First-principles data

Calculations on the Co₅Ga₄Al(101) surface (space group No. 123) (11.1 Å thick film) with DFT-PBEsol (remark: doubtful) yield a spin polarisation near the Fermi level of -9.33 %. With DFT (LDA), we obtain for the (100) surface of RbMgSb (space group P4/nmm) (12.1 Å film) an ionization potential of 3.72 eV. With DFT-PBEsol, we obtain for KIrTe₂ (space group No. 12) (remark: doubtful) a hole mass (harmonic mean over directions) of 1.103 m_e. Calculations on a neutral Al vacancy (site 6 of 6) in GaAl3As4 (space group P3m1) (64-atom cell, from the pure elements) with DFT-PBEsol yield a formation energy of 3.79 eV. With hybrid DFT (HSE06), we obtain for the SrBiO₃(112̄0) surface (space group No. 148) (6.1 Å thick film) an ionization potential of 6.03 eV. With r2SCAN+SOC, we obtain for the PdSnSe₂(112̄0) surface (space group No. 166) (7.9 Å thick film) a density of states within about 0.2 eV of the Fermi level of 0.578 states/eV per atom. With MS-B86bl, we obtain for Y3Pd2Al (space group P4/mmm) (remark: doubtful: it includes the strain energy of another functional's geometry) a formation energy of -0.74 eV per atom. With BEEF-vdW, we obtain for a neutral O-site vacancy (VO) (3-fold site) in ScHf₂NbO₈ (space group No. 82) (24-atom simulation cell, with respect to the elemental phases) (remark: doubtful: it includes the strain energy of another functional's geometry) a formation energy of 6.07 eV. With DFT (r2SCAN), we obtain for the Zr₂NbRh(110) surface (space group No. 123) (9.3 Å thick film) a calculated band gap of 0.00 eV. With hybrid DFT (HSE06), we obtain for neutral antisite As on the Ga sublattice (AsGa) (next to 4 Sb) in Ga₂Al₅As₂Sb₅ (space group No. 160) (42-atom supercell) a calculated widest gap near the Fermi level of 0.326 eV, a calculated gap between filled and empty levels of 0.326 eV, a net spin moment of the cell of 0.000 μB and a largest spin moment on one atom of 0.000 μB. With DFT (r2SCAN), we obtain for Ag replacing Cu (AgCu) (site 3 of 3) in Ni₆Cu₅Al (space group No. 71) (1 of 15 replaced) a lattice constant a of 3.604 Å, a lattice constant b of 6.903 Å, a lattice constant c of 10.76 Å, a mean distance from the doped site to its 12 nearest neighbours of 2.568 Å and a change in volume per atom of 1.530 %. With DFT (r2SCAN), we obtain for Pd substituting for Rh (next to 8 Rh and 4 Ru) in Ru4Rh5 (space group I4/mmm) (1 in 15) a lattice constant a of 8.057 Å, a lattice constant c of 3.793 Å, a mean distance from the doped site to its 12 nearest neighbours of 2.729 Å and a change in volume per atom of 0.329 %. Calculations on neutral interstitial Sc (Scᵢ) in ScCr₂AlO₆ (space group No. 146) (40-atom supercell) with rev-vdW-DF2+U yield a net spin moment of the cell of 25 μB and a largest spin moment on one atom of 3.244 μB. With hybrid DFT (HSE06), we obtain for the WCoGe(101̄0) surface (space group No. 189) (20.7 Å thick film) a density of states within about 0.2 eV of the Fermi level of 0.323 states/eV per atom, a spin polarisation near the Fermi level of 2.58 % and a largest spin moment on one atom of 1.880 μB. Calculations on a two-dimensional (2D) nanosheet of HfSbTe₄ (space group No. 12) (2-layer slab) with rVV10 yield a density of states within about 0.2 eV of the Fermi level of 0.469 states/eV per atom. With DFT-PBEsol, we obtain for the (10-10) surface of BaTiV2O8 (space group P-3m1) (14.3 Å film) an electron affinity of 5.56 eV. Calculations on the YNi₂Zn₄(001) surface (space group No. 136) (10.1 Å thick film) with optPBE-vdW (remark: doubtful: it includes the strain energy of another functional's geometry) yield a surface energy of 1.39 J/m². With rVV10, we obtain for a two-dimensional (2D) nanosheet of PtTeCl₂ (space group No. 2) (4-layer slab) a cleavage energy of 0.43 J/m². With MACE-MPA-0 (machine-learned potential), we obtain for Cu4Cd2HfSnS8 (space group Amm2) a bulk modulus of 62 GPa. Calculations on Hg₂Zn₃Te₅ (space group No. 160) with r2SCAN+D3(BJ) yield a hole mass (harmonic mean over directions) of 0.126 m_e. With DFT-PBEsol, we obtain for the (010) surface of LaIrZn (space group Pnma) (8.3 Å film) a surface energy of 1.25 J/m². Calculations on the Pt₅PdCu₆(001) surface (space group No. 10) (13.0 Å thick film) with DFT (r2SCAN) yield a density of states within about 0.2 eV of the Fermi level of 0.822 states/eV per atom. With DFT-PBEsol, we obtain for AuCu4 (space group Immm) a calculated band gap of 0.00 eV. Calculations on Rh₃Cu₂Ag₂ (space group No. 63) with DFT (LDA) yield a net magnetic moment of 0.00 μB per atom. Calculations on Sb replacing Bi (SbBi) in ZrPd₆Bi (space group No. 123) (1 of 4 replaced) with PET-OMat-S (machine-learned potential) yield a substitution energy of -0.55 eV. Calculations on Ni₂GaSi (space group No. 123) with DFT (r2SCAN) yield a calculated band gap of 0.00 eV. With hybrid DFT (HSE06), we obtain for the ZrCuGa(110) surface (space group No. 216) (6.3 Å thick film) a work function of 4.03 eV. Calculations on Rb6In5GeAs6 (space group C2/m) (close pair) with hybrid DFT (HSE06) yield a calculated widest gap near the Fermi level of 0.608 eV and a calculated gap between filled and empty levels of 0.608 eV. Calculations on a neutral Sr-on-Sn antisite in Sr6Sn2O (space group P21/c) (36-atom cell, from the pure elements) with BEEF-vdW (remark: doubtful: it includes the strain energy of another functional's geometry) yield a formation energy of 4.24 eV. Calculations on the Pt₂Au(0001) surface (space group No. 164) (13.9 Å thick film) with WC yield a density of states within about 0.2 eV of the Fermi level of 1.152 states/eV per atom. Calculations on the CdHgSSe(112̄0) surface (space group No. 156) (6.3 Å thick film) with hybrid DFT (HSE06) yield a calculated band gap of 2.36 eV. Calculations on Te substituting for P (site 3 of 4) in In2PAs (space group P3m1) (1 in 12) with AM05 (remark: doubtful: it includes the strain energy of another functional's geometry) yield a substitution energy of 0.50 eV.